When CsHSe (I4mm, No. 107) is calculated with r²SCAN+rVV10, the a is 5.159 Å, the c is 8.056 Å, the crystallographic density Dx is 3.298 g/cm^3 and the mean NN distance is 2.021 Å. We ran r²SCAN+D3(BJ) on S2Se2VW (P-6m2, No. 187) and found that its a is 3.233 Å, its c is 12.62 Å, its crystallographic density Dx is 6.642 g/cm^3 and its mean NN distance is 2.441 Å. We ran r²SCAN on Cd4SeTe3 (P-4m2, No. 115) and found that its a is 4.572 Å, its c is 12.85 Å, its crystallographic density Dx is 5.637 g/cm^3 and its mean NN distance is 2.778 Å. We ran r²SCAN on As2In6N3P (P31m, No. 157) (at 6 GPa) and found that its a is 6.555 Å, its c is 6.390 Å, its crystallographic density Dx is 6.368 g/cm^3, its mean NN distance is 2.250 Å, its minimum first-shell distance around N is 2.139 Å and its largest N–ligand distance in the first coordination shell is 2.252 Å. When Hf2O8SnTi (Cmm2, No. 35) is calculated with r²SCAN, the a is 6.726 Å, the b-axis lattice constant is 6.744 Å, the c is 6.299 Å, the crystallographic density Dx is 7.573 g/cm^3 and the mean NN distance is 2.014 Å. We ran r²SCAN on BrPZn2 (I-42d, No. 122) (-1% uniaxial strain along [001]) and found that its a is 5.730 Å, its c is 11.39 Å, its crystallographic density Dx is 4.290 g/cm^3, its mean NN distance is 2.385 Å, its minimum first-shell distance around P is 2.272 Å and its largest P–ligand distance in the first coordination shell is 2.272 Å. When Ca2NiPtGa (Imm2) (at 3 GPa) is calculated with r²SCAN, the a is 4.097 Å, the b-axis lattice constant is 8.753 Å, the c is 5.407 Å, the crystallographic density Dx is 6.914 g/cm^3, the mean NN distance is 2.656 Å and the minimum first-shell distance around Ca is 2.965 Å. Experiment gives BN (F-43m) a = 3.615 Å (cubic (fcc)) and a density of 3.48 g/cm³ (cubic, zincblende, theoretical density). We ran HSE on cubic BN and found that its a is 3.596 Å, its crystallographic density Dx is 3.544 g/cm^3, its mean NN distance is 1.557 Å and its average distance d_avg from N to the 4 nearest atoms is 1.557 Å. When C2HfTi2 (R-3m, No. 166) is calculated with r²SCAN, the a is 3.163 Å, the c is 22.76 Å, the crystallographic density Dx is 7.536 g/cm^3 and the mean NN distance is 2.150 Å. When HfO4Sr2 (Pbam, No. 55) (+3% biaxial strain in the (001) plane) is calculated with HSE, the a is 6.215 Å, the b-axis lattice constant is 10.58 Å, the c is 3.309 Å, the crystallographic density Dx is 6.377 g/cm^3, the mean NN distance is 2.230 Å and the minimum first-shell distance around O is 2.089 Å. We ran r²SCAN on As3In6NP2 (P3m1, No. 156) (+1% biaxial strain in the (0001) plane) and found that its a is 4.189 Å, its c is 20.26 Å, its crystallographic density Dx is 5.337 g/cm^3, its mean NN distance is 2.500 Å, its minimum first-shell distance around In is 2.164 Å and its largest In–ligand distance in the first coordination shell is 2.638 Å. We ran HSE on CdPb4STe4 (R-3m, No. 166) (+1.6% biaxial strain in the (0001) plane) and found that its a is 4.540 Å, its c is 53.70 Å, its crystallographic density Dx is 7.712 g/cm^3, its mean NN distance is 3.135 Å, its minimum first-shell distance around Te is 3.083 Å and its largest Te–ligand distance in the first coordination shell is 3.262 Å. We ran HSE on HKSn (Ama2, No. 40) (-1% biaxial strain in the (001) plane) and found that its a is 4.616 Å, its b-axis lattice constant is 13.01 Å, its c is 5.569 Å, its crystallographic density Dx is 3.154 g/cm^3, its mean NN distance is 2.081 Å and its minimum first-shell distance around Sn is 1.802 Å. When PdZn2Zr3 (P4/mmm, No. 123) is calculated with r²SCAN, the a is 3.331 Å, the c is 9.950 Å, the crystallographic density Dx is 7.685 g/cm^3, the mean NN distance is 2.877 Å and the average distance d_avg from Zr to the 8 nearest atoms is 2.880 Å. We ran r²SCAN on In4SbPBi2 (I-4) and found that its a is 6.496 Å, its c is 12.91 Å, its crystallographic density Dx is 6.278 g/cm^3 and its mean NN distance is 2.704 Å. When Br4CdGe (C2/m, No. 12) is calculated with r²SCAN+rVV10, the a is 14.38 Å, the b-axis lattice constant is 3.984 Å, the c is 6.924 Å, the crystallographic density Dx is 4.820 g/cm^3, the mean NN distance is 2.790 Å and the average distance d_avg from Ge to the 6 nearest atoms is 2.812 Å. Measurements on TiNbMoAl (bcc, Im-3m) find a density of 6.5 g/cm³. When TiNbMoAl (P4mm) is calculated with r²SCAN, the a is 3.268 Å, the c is 6.144 Å, the crystallographic density Dx is 6.672 g/cm^3, the mean NN distance is 2.749 Å, the minimum first-shell distance around Al is 2.803 Å and the largest Al–ligand distance in the first coordination shell is 3.268 Å. When Ag2LiPdZr8 (I4/mmm, No. 139) is calculated with r²SCAN, the a is 4.598 Å, the c is 23.62 Å, the crystallographic density Dx is 7.044 g/cm^3, the mean NN distance is 2.982 Å, the minimum first-shell distance around Zr is 2.947 Å and the largest Zr–ligand distance in the first coordination shell is 3.251 Å. Measurements on Fe3Si (Fm-3m) find a = 5.655 Å (BiF3 type (D03)) and a density of 7.191 g/cm³ (single crystal, 293 K). When gupeiite (Fe3Si) is calculated with r²SCAN, the a is 5.624 Å, the crystallographic density Dx is 7.305 g/cm^3 and the mean NN distance is 2.435 Å. When GaInPSb (Pmm2, No. 25) (+1.5% uniaxial strain along [100]) is calculated with HSE, the a is 4.289 Å, the b-axis lattice constant is 4.249 Å, the c is 11.98 Å, the crystallographic density Dx is 5.127 g/cm^3, the mean NN distance is 2.574 Å and the minimum first-shell distance around Sb is 2.628 Å. Measurements on AsGa (zincblende, F-43m) find a density of 5.316 g/cm³ (300 K). When AsGa (P4_2/mnm, No. 136) is calculated with HSE, the a is 6.942 Å, the c is 4.021 Å, the crystallographic density Dx is 4.957 g/cm^3, the mean NN distance is 2.446 Å and the average distance d_avg from As to the 4 nearest atoms is 2.466 Å. When Bi2Cl2OSe (Cm, No. 8) is calculated with r²SCAN+D3(BJ), the a is 6.751 Å, the b-axis lattice constant is 3.900 Å, the c is 11.29 Å, the crystallographic density Dx is 6.521 g/cm^3, the mean NN distance is 2.679 Å and the average distance d_avg from O to the 3 nearest atoms is 2.311 Å. When BeCdSe2 (I-42d) is calculated with r²SCAN, the a is 5.731 Å, the c is 10.80 Å, the crystallographic density Dx is 5.229 g/cm^3, the mean NN distance is 2.352 Å and the average distance d_avg from Cd to the 4 nearest atoms is 2.647 Å. We ran r²SCAN on BiCuSn (F-43m, No. 216) and found that its a is 6.627 Å, its crystallographic density Dx is 8.930 g/cm^3, its mean NN distance is 2.869 Å, its minimum first-shell distance around Cu is 2.869 Å and its largest Cu–ligand distance in the first coordination shell is 2.869 Å.